DFT results

Ca-Sn compound CaSn₂ (R3̄m), In(Sn) (6-fold site), 1 in 16
functional: r²SCAN
substitution energy: -0.16 eV

AsNb₂P (C2), Hf(Nb) (site 5 of 5), 1 in 16
functional: r²SCAN
remark: doubtful
substitution energy: -0.19 eV

Ta-W-Mo compound Ta₂W₃Mo₂ (R3̄m), (101̄1) face, 11.4 Å film
functional: PBEsol
γ_surf: 3.62 J m-2

CGeY₃ (Cmcm)
functional: r²SCAN
lattice parameter a: 3.757 Å
cell length b: 12.44 Å
unit-cell parameter c: 9.523 Å
mass density: 5.242 g/cm3
mean NN distance: 2.605 Å
minimum nearest-neighbour distance: 2.494 Å

Ti-Co-Al compound TiCoAl (Cmcm), (100) face, 7.7 Å film
functional: r²SCAN
electronic density of states near the Fermi level (within about 0.2 eV): 0.479 states/eV per atom

Rb-K-Au-Bi compound Rb₂KAu₃Bi₂ (R3̄m)
functional: r²SCAN
computed largest eigenvalue gap in the neighborhood of the Fermi level: 1.223 eV
computed gap between the highest occupied and lowest unoccupied levels: 1.223 eV

CuGa₂PSe₂ (I4̄m2)
functional: PET-OMAD-S (machine-learned potential)
mean atomic volume: 21.0 Å^3/atom

Rh-Au compound RhAu₈ (I4/mmm), (001) face, 8.1 Å film
functional: HSE06
work function φ: 5.12 eV

MgZr2Pt2 (P4/mbm)
functional: PBEsol
electronic density of states near the Fermi level (within about 0.4 eV): 0.643 states/eV per atom

Sr3Lu4O9 (R3), neutral Lu vacancy (site 4 of 4), 32-atom cell
functional: r²SCAN
computed largest eigenvalue gap in the neighborhood of the Fermi level: 3.934 eV
computed gap between the highest occupied and lowest unoccupied levels: 0.036 eV

TaCoSi (Pnma), Nb substituting for Ta, 1 in 8
functional: r²SCAN
lattice parameter a: 6.184 Å
cell length b: 3.632 Å
unit-cell parameter c: 6.975 Å
doped-site bond distance d_avg, averaged over the 11 nearest neighbours: 2.732 Å
ΔV/V (per-atom volumes): 0.140 %

β-CO₂Rb, neutral v(C), 32-atom cell
functional: HSE06
maximum atomic displacement in the host lattice: 1.201 Å

cesium sodium arsenide Cs₃Na₃As₂ (R3̄m)
functional: PBEsol
remark: doubtful: the gap is so narrow that the bands may be inverted
reciprocal of the direction-averaged inverse hole effective mass: 1.546 m_e

titanium molybdenum silicide Ti₂Mo₃Si₄ (P2₁/c), (100) face, 12.3 Å film
functional: LDA
work function φ: 4.92 eV

ZrRu2Si2 (I4/mmm)
functional: MACE-MPA-0 (machine-learned potential)
bulk modulus: 196 GPa

Ti-Mo compound TiMo (Pmmn), neutral Ti(Mo) (8-fold site), 32-atom cell, Ti-rich
functional: optB88-vdW
remark: doubtful: it includes the strain energy of another functional's geometry
defect formation enthalpy ΔH_f: 0.25 eV

yttrium iron fluoride YFeF₆ (C2/m), (100) face, 10.5 Å film
functional: HISS
remark: doubtful: it includes the strain energy of another functional's geometry
γ_surf: 1.00 J m-2

Pb₃SSeTe (C2/m), F(S), 1 in 6
functional: r²SCAN
lattice parameter a: 14.60 Å
cell length b: 4.428 Å
unit-cell parameter c: 12.47 Å
doped-site bond distance d_avg, averaged over the 6 nearest neighbours: 3.095 Å
ΔV/V (per-atom volumes): -0.237 %

Ge₁₁NSi₄Sn₈ (Amm2)
functional: BEEF-vdW
electronic density of states near the Fermi level (within about 0.4 eV): 0.216 states/eV per atom

CaMg2Ir (Cmcm), (100) surface, 10.6 Å film
functional: PBEsol
γ_surf: 1.10 J m-2

Co-Pt-Ni-Al compound CoPtNi₂Al₂ (P4mm), Zn(Co), 1 in 4
functional: r²SCAN
electronic density of states near the Fermi level (within about 0.4 eV): 0.617 states/eV per atom
degree of spin polarisation around E_F: -15.65 %
total spin moment m_s of the cell: 4.232 Bohr magnetons
largest local spin magnetic moment μ_spin: 1.604 Bohr magnetons

Hf-Ir-Rh compound HfIrRh₂ (P4/mmm)
functional: r²SCAN
lattice parameter a: 3.924 Å
unit-cell parameter c: 3.926 Å

Mg-Sc-Hf-Fe compound MgScHfFe (P4mm)
functional: r²SCAN
lattice parameter a: 3.066 Å
unit-cell parameter c: 8.202 Å

gamma-indium monoselenide, Li(Se) (site 1 of 2), 1 in 14
functional: r2SCAN+rVV10
remark: doubtful
substitution energy: 1.68 eV

Cr3Si-type PtV₃, Hf(V), 16.7% Hf
functional: LDA
electronic density of states near the Fermi level (within about 0.4 eV): 1.127 states/eV per atom

sodium cadmium tin sulfide Na₂CdSnS₄ (I4̄), (100) face, 12.9 Å film
functional: sX-LDA
CBM depth below vacuum: 4.12 eV

La-Rh-Co-Ga compound LaRh₂CoGa₄ (R3̄m), (112̄0) face, 6.2 Å film
functional: HSE06
electronic density of states near the Fermi level (within about 0.2 eV): 0.433 states/eV per atom

Y-Cu-Al compound Y₅Cu₄Al (P4/mmm), (101) face, 10.1 Å film
functional: SG4
remark: doubtful: it includes the strain energy of another functional's geometry
γ_surf: 1.56 J m-2

AsGa₆P₃Sb₂ (P3m1), neutral v(Ga) (site 4 of 6), 36-atom cell, from the pure elements
functional: PBEsol
remark: doubtful
defect formation enthalpy ΔH_f: 3.68 eV

AsS₂Y₃(112̄0) (P3̄m1), 7.9 Å film
functional: LDA
remark: doubtful: it includes the strain energy of another functional's geometry
γ_surf: 1.43 J m-2

W-Mo-Cr compound W₄Mo₄Cr (Fmmm)
functional: PBEsol
mean atomic volume: 15.1 Å^3/atom

Mo-Ru-Al compound MoRu₃Al₂ (P4/mmm), (101) face, 8.5 Å film
functional: vdW-DF3-opt2
work function φ: 4.47 eV